Task: estimate the LDA result for Ge substituting for As (site 7 of 7) in In5Ga2As7 [P1] (1 in 14) (remark: doubtful: it includes the strain energy of another functional's geometry).
Answer: substitution energy 1.08 eV

Q: What does r2SCAN give for a Ta-on-Lu substitution in LuCo2Ge2 [I4/mmm] (substituted fraction x = 1/5)?
A: The substitution energy is 2.75 eV.

Task: estimate the HSE06 result for Nb substituting for Hf in ScHfZr6 [Amm2] (1 in 4).
Answer: substitution energy 0.63 eV

Task: estimate the MACE-MPA-0 (machine-learned potential) result for a Ti-on-Lu substitution (site 3 of 4) in Sr3Lu4O9 [R3] (substituted fraction x = 1/8).
Answer: substitution energy 1.42 eV

Q: What does PBEsol give for a La-on-Sr substitution in Sr2CaZn3Sn4 [C222] (substituted fraction x = 1/6)?
A: The substitution energy is -0.22 eV.

Q: What does HSE06 give for a P-on-Bi substitution (9-fold site) in La7Bi3N2 [I4/mmm] (substituted fraction x = 1/6) (remark: doubtful: it includes the strain energy of another functional's geometry)?
A: The substitution energy is 0.09 eV.

Task: estimate the PBEsol result for F substituting for S in NbS [P3m1] (1 in 18).
Answer: substitution energy 0.27 eV

Q: What does rev-vdW-DF2 give for a Pb-on-Ir substitution in LaIr2B2N [I4/mmm] (substituted fraction x = 1/10) (remark: doubtful: it includes the strain energy of another functional's geometry)?
A: The substitution energy is 4.77 eV.

Task: estimate the HSE06 result for a Mo-on-Hf substitution in HfTi5C3 [C2/m] (substituted fraction x = 1/4) (remark: doubtful: it includes the strain energy of another functional's geometry).
Answer: substitution energy 0.04 eV

Q: What does r2SCAN+SOC give for a Sn-on-As substitution (site 1 of 3) in Ba2AuCu3As4 [C222] (substituted fraction x = 1/12) (remark: doubtful: it includes the strain energy of another functional's geometry)?
A: The substitution energy is 0.51 eV.

Q: What does MACE-MPA-0 (machine-learned potential) give for a Ba-on-La substitution in La2AuIn8 [P4/mmm] (substituted fraction x = 1/8)?
A: The substitution energy is 0.81 eV.

Q: What does AM05 give for V substituting for Sn in Ba3Sn2O7 [I4/mmm] (1 in 4) (remark: doubtful: it includes the strain energy of another functional's geometry)?
A: The substitution energy is -2.47 eV.

Task: estimate the HSE06 result for Li substituting for Mg (next to 1 Bi, 1 In and 10 Mg) in Mg14InBi [P-6m2] (1 in 42).
Answer: substitution energy -0.38 eV

Q: What does PET-MAD-S 1.6 (machine-learned potential) give for a W-on-Pt substitution in Pt2Al3 [P-3m1] (substituted fraction x = 1/18)?
A: The substitution energy is 4.30 eV.

Q: What does PET-OMat-S (machine-learned potential) give for Au substituting for Pd in Ba4Pd3 [I-43d] (1 in 12)?
A: The substitution energy is -0.40 eV.

Q: What does r2SCAN+SOC give for a Ti-on-Sc substitution (next to 1 Pd, 4 Rh and 3 Zn) in Sc4Rh2PdZn [R-3m] (substituted fraction x = 1/16) (remark: doubtful: it includes the strain energy of another functional's geometry)?
A: The substitution energy is 0.62 eV.

Q: What does rMS-RPBEl give for Pt substituting for Cu (site 3 of 3) in PdCu6 [R-3m] (1 in 24) (remark: doubtful: it includes the strain energy of another functional's geometry)?
A: The substitution energy is -0.49 eV.

Task: estimate the r2SCAN result for Co substituting for Fe (next to 8 Fe) in Fe6Si [R-3m] (1 in 24).
Answer: substitution energy -0.18 eV

Task: estimate the PET-OMat-S (machine-learned potential) result for Zn substituting for Cu in Hf4Ir3Cu [Pmm2] (1 in 4).
Answer: substitution energy -0.03 eV

Task: estimate the SevenNet-l3i5+D3(BJ) (machine-learned potential) result for a Ti-on-Ta substitution in tantalum arsenide [I41md] (substituted fraction x = 1/18).
Answer: substitution energy -0.82 eV

Q: What does BEEF-vdW give for a Mg-on-Ag substitution in AgHg2BSe4 [I-4] (substituted fraction x = 1/4) (remark: doubtful: it includes the strain energy of another functional's geometry)?
A: The substitution energy is -1.87 eV.

Task: estimate the PBEsol result for an In-on-Ge substitution in CaRh6Ge3Sb [P-6m2] (substituted fraction x = 1/9).
Answer: substitution energy 1.20 eV

Task: estimate the r2SCAN result for a Fe-on-Zn substitution (site 3 of 4) in MgZn2O3 [Amm2] (substituted fraction x = 1/8) (remark: doubtful: it includes the strain energy of another functional's geometry).
Answer: substitution energy 0.88 eV

Q: What does HSE06 give for Ir substituting for Co (12-fold site) in Co2Al5 [P63/mmc] (1 in 8) (remark: doubtful: it includes the strain energy of another functional's geometry)?
A: The substitution energy is -1.94 eV.